| Crystal | Symmetry | Case | Functional | Computed band gap [eV] |
|---|---|---|---|---|
| orthorhombic Ca₄TeSF₄ | Cmmm, no. 65 | +1.2% [010] uniaxial strain | B3PW91 | 3.69 |